Simulation summary

Calculations on rhombohedral CsIH₆ [R3̄m, #166] with DFT-PBEsol yield a calculated band gap of 0.92 eV.
With hybrid DFT (HSE06), we obtain for rhombohedral Sn₄ZnSe₂Te₃ [R3m, #160] (in the Sn₄CdSe₂Te₃ lattice) a calculated band gap of 0.51 eV.
With revTPSS, we obtain for rhombohedral ZrNb₃Os [R3m, #160] a calculated band gap of 0.00 eV.
With GW (G0W0 from r2SCAN), we obtain for MgZnCo4S8 [F-43m] (-1% biaxial strain in the (111) plane) (remark: doubtful: the k-points may have missed a band edge, or a crossing of bands) a calculated band gap of 1.44 eV.
Calculations on monoclinic TaNb₄TiC₃ [Cm, #8] with hybrid DFT (HSE06) yield a calculated band gap of 0.00 eV.
With MS-PBEl, we obtain for monoclinic C₆H₅NO₃ [P2₁/m, #11] (P = 1 GPa) a calculated band gap of 2.89 eV.
Calculations on rhombohedral Rh₂CoPtAl₄ [R3̄m, #166] ((0001) biaxial strain, ε = -1%) with DFT-PBEsol yield a calculated band gap of 0.00 eV.
Calculations on tetragonal Np₂Rh₂Sn [P4/mbm, #127] with optPBE-vdW yield a calculated band gap of 0.00 eV.
With hybrid DFT (HSE06), we obtain for monoclinic Pb₅Si₄C₃ [Pm, #6] (P = 1 GPa) a calculated band gap of 0.00 eV.
Calculations on rhombohedral Sr₂CuO₂I [R3̄m, #166] with GW (G0W0 from r2SCAN) yield a calculated band gap of 3.75 eV.
Calculations on rhombohedral Ba₆Ni₅O₁₅ [R32, #155] ((101̄0) biaxial strain, ε_∥ = +2%, ε_⊥ = 0) with hybrid DFT (HSE06) yield a calculated band gap of 2.44 eV.
Calculations on tetragonal LiHg₂GaTe₄ [I4̄2m, #121] with TM yield a calculated band gap of 0.69 eV.